We ran DFT-PBEsol on diffusion of the pair of substitutional Al and a vacancy on Si sites along the (011) twin boundary in MnP-type NiSi (remark: not checked against measurements) and found that its defect segregation energy with respect to bulk NiSi (negative = bound) is -0.32 eV.